crystal  system  theory  remark  result
reaction Rh(CH2CHCHCH2)(Cp)* → Rh(CH2CHCHCH)(Cp)* + H* on Rh(111) precovered with 5.7 NH per nm²  surface cell area 1.57 nm²  harmonic transition-state theory on r2SCAN+rVV10//rev-vdW-DF2  the same calculation in rev-vdW-DF2 missed its lab check on clean surfaces' barriers; the slab's lower magnetic state isn't used; may be too fast, as any rise to the separated fragments isn't counted  log10 of the reaction probability per collision from the gas (300 °C, if the layer doesn't block it) 0.0
reaction Ir(EtCp)(chd)* → Ir(cyclo[C(CHCH3)CHCHCHCH])(chd)* + H* on Ir(111) precovered with 5.6 NH per nm²  1.61 nm² cell, chd: 1,3-cyclohexadiene  harmonic transition-state theory on r2SCAN+rVV10//rev-vdW-DF2  the same calculation in rev-vdW-DF2 missed its lab check on clean surfaces' barriers; the barrier may be too high, as the path starts above the reactants' lowest state; counts from the reactant's rearranged layer; the top may be too high, as its layer is in a higher form than the reactant's; the search may have missed a lower arrangement of the layer; may be too fast, as any rise to the separated fragments isn't counted  log10 of the reaction probability per collision from the gas (300 °C, if the layer doesn't block it) -6.8
reaction SiH3Cl* → SiH2Cl* + H* on Si-terminated PtSi(011) (axes b < a < c) precovered with 3.8 CH3 per nm²  surface cell area 1.58 nm²  harmonic transition-state theory on rev-vdW-DF2  this method missed its lab check on clean surfaces' barriers; any barrier to entering the layer is left out  log10 of the reaction probability per collision from the gas (300 °C, if the layer doesn't block it) -2.1
surface reaction AlH(CH3)2(ads) → Al(CH3)2(ads) + H(ads) on Al/Sc-terminated Al3Sc(111) initially covered with 8.6 Br adatoms per nm²  surface cell area 1.16 nm²  harmonic transition-state theory on optB88-vdW//rev-vdW-DF2  the same calculation in rev-vdW-DF2 missed its lab check on clean surfaces' barriers; the saddle has no imaginary mode on a rigid slab; any barrier to entering the layer is left out  log10 of the reaction probability per collision from the gas (300 °C, if the layer doesn't block it) 0.0
CH3OH* → CH3O* + H* on Ru(0001) precovered with 5.9 CO/nm²  surface cell area 1.02 nm²  harmonic transition-state theory on optB88-vdW//rev-vdW-DF2  the same calculation in rev-vdW-DF2 missed its lab check on clean surfaces' barriers; any barrier to entering the layer is left out  log10 of the reaction probability per collision from the gas (300 °C, if the layer doesn't block it) -2.3
transfer of one iodine atom from AlI3* to the surface, leaving AlI2*, on NiAl(110) (Al/Ni-terminated, 3.2 preadsorbed CH2CHCH2/nm²)  surface cell area 0.94 nm²  harmonic transition-state theory on rev-vdW-DF2  this method missed its lab check on clean surfaces' barriers; the surface itself rearranges; may be too fast, as any rise to the separated fragments isn't counted  log10 of the reaction probability per collision from the gas (300 °C, if the layer doesn't block it) 0.0
the reaction MoF6* → MoF5* + F* on Si-terminated Mo3Si(110) precovered with 5.9 CH3 per nm²  1.35 nm² cell  harmonic transition-state theory on rev-vdW-DF2  this method missed its lab check on clean surfaces' barriers; the layer rearranges into a higher form than its reference, and a lower one may exist; any barrier to entering the layer is left out; DFT didn't follow the whole path; may be too fast, as any rise to the separated fragments isn't counted  log10 of the reaction probability per collision from the gas (300 °C, if the layer doesn't block it) 0.0
reaction AlH(CH3)2* → Al(CH3)2* + H* on Al-terminated γ-TiAl(110) precovered with 7.3 Br per nm²  surface cell area 1.37 nm²  harmonic transition-state theory on rev-vdW-DF2  this method missed its lab check on clean surfaces' barriers; the layer has a lower arrangement that the search missed; the barrier may be too high, as the path starts above the reactants' lowest state; the saddle has no imaginary mode on a rigid slab; the surface itself rearranges; may include a further rebuilding of the surface; any barrier to entering the layer is left out  log10 of the reaction probability per collision from the gas (300 °C, if the layer doesn't block it) -0.5
reaction Ni(EtCp)2* → Ni(EtCp)* + (EtCp)* on Ni/Si-terminated NiSi(111) precovered with 2.6 H per nm²  surface cell area 1.54 nm²  harmonic transition-state theory on RPBE//rev-vdW-DF2  any barrier to entering the layer is left out; DFT didn't follow the whole path; may be too fast, as any rise to the separated fragments isn't counted  log10 of the reaction probability per collision from the gas (300 °C, if the layer doesn't block it) -20.6
reaction MoHCp(CO)3* → MoH(cyclo[CCHCHCHCH])(CO)3* + H* on Mo(110) precovered with 9.1 CO per nm²  surface cell area 1.75 nm²  harmonic transition-state theory on RPBE//rev-vdW-DF2  the barrier may be too high, as the path starts above the reactants' lowest state; a lower path, on which other bonds change too, may exist; any barrier to entering the layer is left out; may be too fast, as any rise to the separated fragments isn't counted  log10 of the reaction probability per collision from the gas (300 °C, if the layer doesn't block it) -29.8
SiH2Cl2(ads) → SiHCl2(ads) + H(ads) on Si-terminated IrSi(011), axes b < a < c, at an F precoverage of 5.1 nm⁻²  surface cell area 1.57 nm²  harmonic transition-state theory on optB88-vdW//rev-vdW-DF2  the same calculation in rev-vdW-DF2 missed its lab check on clean surfaces' barriers; any barrier to entering the layer is left out  log10 of the reaction probability per collision from the gas (300 °C, if the layer doesn't block it) -0.2
decomposition of adsorbed Al(C2H5)2Cl to adsorbed Al(C2H5)Cl and adsorbed C2H5 on Al/Ir-terminated IrAl(110)  -  harmonic transition-state theory on RPBE//rev-vdW-DF2  -  log10 of the reaction probability per collision from the gas (300 °C) -0.7